We ran r²SCAN on Hf2Ni4ZnAl (space group P-3m1) and found that its density of states within about 0.2 eV of the Fermi level is 0.629 states/eV per atom, its shear modulus (Hill average) is 64.49 GPa, its Young's modulus (Hill average) is 171.5 GPa, its elastic constant C11 is 256.5 GPa, its elastic constant C12 is 134.1 GPa and its elastic constant C13 is 116.3 GPa.

We ran vdW-DF2 on trigonal Se and found that its hole mass (harmonic mean over directions) is 0.426 m_e. Experiment gives Se (P3121) a hole mass of 1.4 m_e (trigonal, density-of-states).